Simulation summary

With r2SCAN+rVV10, we obtain for a (100) slab of ClMnO3Sr2 (P4/nmm) (3.9-Å-thick slab) (remark: doubtful: it includes the strain energy of another functional's geometry) a surface formation energy of 0.94 J/m2.

Calculations on the (100) surface of InGa2As2Sb (Imm2) (4.2 Å film) with PBEsol+D3 (remark: doubtful: it includes the strain energy of another functional's geometry) yield a surface formation energy of 0.63 J/m2.

Calculations on a (110) slab of GaMnRuTa (F-43m) (8.5-Å-thick slab) with PBEsol yield a surface formation energy of 2.37 J/m2.

Calculations on a (11-20) slab of PdRh (P3m1) (8.1-Å-thick slab) with PBEsol yield a surface formation energy of 2.32 J/m2.

Calculations on the (100) surface of ScHfCu (P4/nmm) (7.8 Å film) with WC (remark: doubtful: it includes the strain energy of another functional's geometry) yield a surface formation energy of 2.05 J/m2.

With HISS, we obtain for a (010) slab of Mg3Se2Te (Cc) (13.0-Å-thick slab) (remark: doubtful: it includes the strain energy of another functional's geometry) a surface formation energy of 0.44 J/m2.

With r2SCAN+rVV10, we obtain for a (111) slab of La6NiSn2 (Fm-3m) (5.9-Å-thick slab) a surface formation energy of 0.79 J/m2.

Calculations on a (10-11) slab of Pd2Te3 (R-3c) (5.8-Å-thick slab) with PBEsol yield a surface formation energy of 0.53 J/m2.